Simulation summary

compound	case	functional	remark	result
low-density a-InGaZnO4 (ρ = 5.24 g/cm³)	O atom (bonded to 1 In and 2 Ga at 1.85 to 2.18 Å), defect-free, quenched sample 4	HSE06 on r2SCAN geometries	such values missed their lab check; a learned potential made the glass	NQCC C_Q for ¹⁷O 6.43 MHz
In-Ga-Zn oxide (amorphous, 1:3:6 metal atomic ratio)	O atom (bonded to 1 In, 1 Ga and 2 Zn; 3.07 Å from the defect) at interstitial H (charge -1; as H on metal; nearest metals Ga at 1.6 Å, Ga at 2.3 Å, Zn at 2.6 Å, Zn at 3.1 Å and Zn at 3.3 Å)	r²SCAN	such values missed their lab check; a learned potential made the glass; usually not the lowest form at this charge; the sign means little, as η is near 1	NQCC C_Q for ¹⁷O -2.72 MHz; EFG asymmetry parameter η 0.94